Calculations on the reaction Ir(C2H4)2(acac)* + O* → Ir(C2H4)2* + CH3C(O)2CHC(CH3)O* on Ir(111) precovered with 7.4 O per nm² (1.61 nm² cell, acac: acetylacetonate) with harmonic transition-state theory on r2SCAN+rVV10//rev-vdW-DF2 (remark: the same calculation in rev-vdW-DF2 missed its lab check on clean surfaces' barriers; only an estimate, as no saddle converged; may be too fast, as any rise to the separated fragments isn't counted) yield a log10 of the forward rate constant in s⁻¹ (200 °C, per site at unit coverages) of -8.0, a log10 of the forward rate constant in s⁻¹ (300 °C, per site at unit coverages) of -3.9 and a log10 of the forward rate constant in s⁻¹ (400 °C, per site at unit coverages) of -1.0.
With optB86b-vdW on r2SCAN geometries, we obtain for diffusion of interstitial iron in HfC (hafnium carbide) (Fm-3m) (remark: not checked against measurements) a migration barrier (in all three dimensions) of 0.97 eV and a solution energy at the highest saddle (against bulk Fe) of 7.10 eV.
With PBEsol, we obtain for InN (P63mc) (wurtzite structure, in tension along [0001], other stresses relaxed) (remark: the same calculation in r2SCAN missed its lab check) an ideal tensile strength (first peak of the true stress) of 24.6 GPa.
Calculations on O-vacancy defect near the interface between Al2SiO5 and GaN(0001) (2.4 Å into the amorphous Al2SiO5 from interface 1, the Ga face, (0001), of GaN against Al2SiO5, total charge 0, reaction: Si-Si + H2 → Si-H + H-Si) with r2SCAN+rVV10 (remark: one path at one site in one model; the reactants have a lower arrangement; not checked against measurements) yield a forward barrier of 0.51 eV and a reaction energy (final less initial state) of -1.96 eV.
Calculations on a random distribution of Rh on the Ti sublattice of TiSi2 (titanium silicide) (Fddd) (36% of Ti sites, equivalent to 11.9 per 100 total lattice sites) with r2SCAN on PBEsol geometries yield a density of states at the Fermi level of 0.32 states/(eV atom).
Calculations on Ag_Si in diamond cubic Si (charge +1, spin 1, about Cs symmetry, nucleus: Si with 4 Si at 2.35 to 2.36 Å, 5.84 Å from the atom with the most spin, mean of 4 alike) with PBEsol on HSE06 geometries (remark: the ground state is unsure) yield a net spin on the atom (in its Voronoi cell) of 0.016 electrons.
Calculations on P on O's site in rutile GeO2 (P42/mnm) with r²SCAN yield a distance from the P atom to its nearest neighbour, O (charge +7) of 1.51 Å and a displacement of the P atom from the lattice site (charge +7) of 1.65 Å.
With RPBE on r2SCAN geometries, we obtain for Bi_Nb in Nb4N3 (niobium nitride) (I4/mmm) (most favorable crystallographically distinct site, rich conditions limited only by the pure elements or spontaneous vacancies, no other intermetallics or compounds included) (remark: not checked against measurements) a solution energy (Nb-rich, Bi from bulk Bi) of 5.54 eV and a solution energy (N-rich, Bi from bulk Bi) of 4.17 eV.
With PBEsol on rescaled r2SCAN geometries, we obtain for a free-standing 0.47 nm diameter [2-1-10] nanowire of Ti (P63/mmc) (3 atoms per repeat, 300 K, current along the wire) (remark: not checked against measurements) a ballistic conductance (Fermi level shifted by -0.2 eV) of 1.83 G₀, a ballistic conductance (Fermi level shifted by -0.1 eV) of 2.57 G₀, a ballistic conductance (Fermi level shifted by +0.1 eV) of 3.32 G₀ and a ballistic conductance (Fermi level shifted by +0.2 eV) of 2.45 G₀.
Calculations on one Ti atom adsorbed on θ-TaN(0001) with NH occupying every site of the next N layer with rev-vdW-DF2 (remark: the same calculation in r2SCAN+rVV10 missed its lab check on barriers; it has partly or wholly broken a bond of the surface; an idealized termination) yield a hopping diffusion barrier in the easiest direction of 1.641 eV.
With r2SCAN on PBEsol geometries, we obtain for a random distribution of Br on the W sublattice of W (Im-3m) (defect-to-lattice-site ratio 3.0:100) a rough share of the projected density of states at the Fermi level (on W) of 99 % and a rough share of the projected density of states at the Fermi level (on Br) of 1 %.
Calculations on MgZnO2 (Pmc21) with Cl on 6.25% of the O sites (2.6×10²¹ cm⁻³) (ordered alloy, periodic array of neutral dopants, site beside 2 Mg and 2 Zn, at the undoped r2SCAN lattice, site symmetry m, no spin-orbit coupling) with HSE06 on r2SCAN geometries (remark: not checked against measurements; another form is close in energy, and other methods may prefer it) yield a Fermi level above the conduction band edge (undoped host with as many electrons in rigid bands) of 1.589 eV and a density of states at the Fermi level (undoped host with as many electrons in rigid bands) of 3.3e+21 per eV per cm³.
Calculations on a Ga atom (bonded to 5 O; 3.18 Å from the defect) at an O vacancy with one H 3.9 Å away (charge -1; as H on metal; the missing O was bonded to 1 Ga and 3 Zn; the metals nearest to the vacant site are Ga at 1.6 Å, Zn at 1.6 Å, Ga at 2.0 Å, Ga at 3.2 Å and Ga at 3.3 Å) in amorphous multicomponent oxide with In, Ga and Zn cations in a mole ratio of 1:3:2 with r²SCAN (remark: not checked against measurements; a learned potential made the glass; it may ionize in a larger cell; metals trap two of the electrons, and in HSE06 such forms are almost never as stable as charge +1; without the cell's charged background, about 0.2 eV higher per unit of positive charge; with the core hole its sign may differ) yield an initial-state Ga 1s binding-energy shift (relative to its element's mean in the defect-free film) of -0.17 eV and an initial-state Ga 1s binding-energy shift (relative to the same atom without the defect) of -0.14 eV.
Calculations on As-site C at the As-core Frank partial dislocation of vacancy character in GaAs (gallium arsenide) (F-43m) (b = 1/3⟨111⟩, line direction ⟨110⟩, stacking fault on (111), lowest-energy core structure found, one defect per 16.0 Å of dislocation line) with HSE06 on r2SCAN geometries (remark: the same calculation in r2SCAN missed its lab check in Si; includes the potential of a charged line, which depends on the cell) yield a binding energy to the dislocation (positive if they attract, charge -1) of 0.55 eV.
Calculations on the model's only Ge atom bonded to two Ge, one H and one O in the Ge in a stack of GeO2 on (001)-oriented Ge with PBEsol on HSE06 geometries (remark: atoms' shifts narrowly missed their lab check; one small model of the interface) yield an initial-state Ge 2p binding-energy shift (relative to the mean line inside the Ge) of -0.18 eV.
With rev-vdW-DF2, we obtain for the surface reaction MoO2Br2_ads → MoO2Br_ads + Br_ads on Mo(321) with 5.4 × 10¹⁴ cm⁻² of preadsorbed Al (1.11 nm² of surface per periodic cell) (remark: this method missed its lab check on clean surfaces' barriers; it may split as it lands) an activation barrier from the adsorbed reactant of 0.43 eV.
With r²SCAN, we obtain for InAlP2:Si (P-4m2, [Si] = 3.4×10²⁰ cm⁻³, 3.12% of In sites) (periodically doped ordered alloy, neutral impurities, r2SCAN cell parameters from before doping, excluding SOC) (remark: the same calculation in HSE06 missed its lab check; the sampled k-points may miss some valleys) an optical effective mass (undoped host with as many electrons in jellium) of 0.427 m_e and a unscreened plasma energy (undoped host with as many electrons in jellium) of 1.05 eV.
With HSE06, we obtain for interstitial H near the interface of ZrO2/SiO2 on Si(001) (4.9 Å on the ZrO2 side of interface 2, the first interface of SiO2 with ZrO2, bonds to 1 O (q = +1), to 3 Zr (q = -1)) (remark: one site in one model; this method missed its lab check) a transition level above valence band of Si (+1/-1) of 0.29 eV, a transition level below conduction band of Si (+1/-1) of 0.83 eV, a transition level above valence band of amorphous SiO2 (+1/-1) of 3.80 eV, a transition level below conduction band of amorphous SiO2 (+1/-1) of 3.68 eV, a transition level above valence band of amorphous ZrO2 (+1/-1) of 3.50 eV and a transition level below conduction band of amorphous ZrO2 (+1/-1) of 1.56 eV.
With CCSD(T)//ωB97X-D3(BJ), we obtain for the gas-phase dissociative electron attachment e⁻ + SiCl2(NMe2)2 → SiCl2(NMe2)⁻ + NMe2 (remark: not checked against measurements) a thermochemical threshold energy at 0 K of 1.98 eV.
With RPBE//rev-vdW-DF2, we obtain for the reaction Al(C2H5)(EtCp)* → Al(C2H5)* + (EtCp)* on Al-terminated Ni2Al3(10-11) (remark: this method puts whole depositions too far uphill; an adsorbate's ring lies on the surface, and has nearly left its metal) a reaction energy (each species adsorbed separately) of -0.73 eV.
Calculations on anatase TiO2 with 4 Sb for Ti and 1 Ti vacancy in 16 formula units (lowest arrangement found, stress-free, space group P1, the ideal anatase cell's axes a ≤ b) with r2SCAN+rVV10 (remark: this method missed its lab check) yield a soft-mode frequency along a of 155 cm-1, a soft-mode frequency along b of 264 cm-1, a soft-mode frequency along c of 339 cm-1, a soft-mode share of the ionic permittivity along a of 0.15, a soft-mode share of the ionic permittivity along b of 0.16 and a soft-mode share of the ionic permittivity along c of 0.29.
Calculations on the reaction N-H* + N-B(NH2)2* → (N)2B(NH2)* + NH3 (condensation; following N-H* + BCl3 → N-BCl2* + HCl and then N-BCl2* + NH3 → N-BCl(NH2)* + HCl and then N-BCl(NH2)* + NH3 → N-B(NH2)2* + HCl; the grafted B is bonded to one NH of the surface) on β-Si3N4(0001) surface with 6.0 NH2/nm² and 6.0 NH/nm² (calculated in a cell of 1.50 square nanometers) with HSE06-D3(BJ)//r2SCAN+rVV10 with a ωB97M-V cluster correction (remark: not checked against measurements; includes a rearrangement after desorption) yield a desorption energy of the gaseous product of -0.12 eV.
Calculations on the band of the skeletal bend at C bonded to Mo and O (mixed with the skeletal bend at Mo bonded to five C and four Cu; the highest in wavenumber of 3 such; 3 modes per cell) at the reacting site after the step Mo(CO)6 → Mo(CO)5* + CO* on bare Cu(111) surface (cell covering 0.9 square nanometres) with r2SCAN+rVV10 (remark: such values missed their lab check in r2SCAN+rVV10; the product may have lower forms) yield a harmonic wavenumber of the band's lowest mode of 570 cm-1 and a harmonic wavenumber of the band's highest mode of 589 cm-1.
Calculations on a single C adatom on bare ZrN(100) with transition-state theory on RPBE with r2SCAN+rVV10's prefactor (remark: the same calculation in r2SCAN+rVV10 missed its lab check on barriers; the program warned about an electronic state) yield a rate per path of hopping in the easiest direction (25 °C) of 2e-19 s⁻¹, a rate per path of hopping in the easiest direction (100 °C) of 4.4e-13 s⁻¹, a rate per path of hopping in the easiest direction (250 °C) of 7.5e-06 s⁻¹ and a rate per path of hopping in the easiest direction (400 °C) of 0.077 s⁻¹.
Calculations on the reaction Ni(tmeda)Cl2* → Ni(CH3N(CH2)CH2CH2N(CH3)CH3)Cl2* + H* on Al/Ni-terminated NiAl(110) precovered with 3.0 CH3CH(CH2)CH3 per nm² (1.64 nm² cell, tmeda: tetramethylethylenediamine) with harmonic transition-state theory on optB88-vdW//rev-vdW-DF2 (remark: the same calculation in rev-vdW-DF2 missed its lab check on clean surfaces' barriers; the barrier may be far too high, as the path may not begin at the reactant's lowest pose; the barrier may be too low, as DFT didn't follow the whole path; may be too fast, as any rise to the separated fragments isn't counted) yield a log10 of the forward rate constant in s⁻¹ (200 °C) of -7.5, a log10 of the forward rate constant in s⁻¹ (300 °C) of -4.1, a log10 of the forward rate constant in s⁻¹ (400 °C) of -1.8 and a log10 of the reaction probability per collision from the gas (300 °C, if the layer doesn't block it) of -7.4.
Calculations on the (Y_La–H_i) defect complex in hexagonal La2O3 (charge -1, Cs symmetry, local vibrational mode: the 3rd highest of 4) with RPBE at r2SCAN's lattice yield a harmonic wavenumber (70-site cell, one k-point) of 734 cm-1.
With RPBE//rev-vdW-DF2, we obtain for the reaction cyclo[C(O)CCH2CHCHCCHCH]* → cyclo[C(O)CCHCHCHCCHCH]* + H* on Rh(100) an activation barrier from the adsorbed reactant of 0.89 eV.
Calculations on ferroelectric orthorhombic (Pca2_1) Hf0.5Zr0.5O2(111) sandwiched between short-circuited Rh(111) electrodes (6 cation planes thick, ordered alloy, fcc Rh strained to fit the film, abrupt single-domain model, polarization counted from cubic fluorite, with 1/2 O added and 1/2 H added for each outermost cation at its top interface, polarized away from the top interface) with PBEsol with a finer k-mesh on r2SCAN+rVV10 geometries (remark: not checked against measurements; includes any change in the interface's reconstruction) yield an energy change from the stoichiometric interface (relative to O2 and H2 at 0 K, uncorrected) of -2.40 eV per OH added.
Calculations on the transition state of the gas-phase reaction MoO2(acac)2 + cyclo[NHSiH2NHSiH2] → MoO(cyclo[NSiH2NHSiH2])(acac)2(OH) (singlet path; second reactant: a molecular model of a silazane ring of two Si; surface modeled: silicon nitride; acac: acetylacetonate) with ωB97X-D3(BJ) yield a H-N distance (breaking bond) of 1.30 Å, a H-N Mayer bond order (breaking bond) of 0.37, a Mo-N distance (forming bond) of 2.20 Å, a Mo-N Mayer bond order (forming bond) of 0.66, a H-O distance (forming bond) of 1.18 Å and a H-O Mayer bond order (forming bond) of 0.53.
Calculations on the gas-phase protolysis Pt(CH2CHCH2)2 + CH3CH2OH → Pt(CH2CHCH2)(CH3CH2O) + CH3CHCH2 with ωB97X-D3(BJ) yield a reaction entropy at 298 K and 1 bar of 25.6 J/(mol K) and a zero-point contribution to the reaction enthalpy of -1.7 kJ/mol.
With HSE06-D3(BJ)//r2SCAN+rVV10, we obtain for the reaction SrI2* → Sr vacancy + SrI2(g) at a top Sr atom (originally bonded to 7 F) on SrF2(111) (simulation cell with a 1.29 nm² cross-section parallel to the surface) (remark: not checked against measurements; a state may be metastable) a desorption energy of the etch product of 6.51 eV.
With ωB97M-V//ωB97X-D3(BJ), we obtain for the gas-phase adduct of W(OH)Br4 with H2O preceding protonolysis to W(OH)2Br3 and HBr (spin doublet) (remark: not checked against measurements; strong spin-orbit coupling is left out) an enthalpy at 298 K relative to the separated reactants of -72.6 kJ/mol.